DFT results

WC gives tetragonal Ti$_{2}$FeRuAl$_{4}$ (P$\bar{4}$m2, no. 115) (remark: doubtful: it includes the strain energy of another functional's geometry) an energy relative to the composition-weighted average of TiRuAl$_{2}$ and TiFeAl$_{2}$ in their F$\bar{4}$3m forms of 3.520 meV per atom. SCAN predicts that cubic Ti$_{4}$Fe$_{3}$RuAl$_{8}$ (P$\bar{4}$3m, no. 215) (remark: doubtful: it includes the strain energy of another functional's geometry) has an energy relative to the composition-weighted average of TiRuAl$_{2}$ and TiFeAl$_{2}$ in their F$\bar{4}$3m forms of 1.133 meV per atom.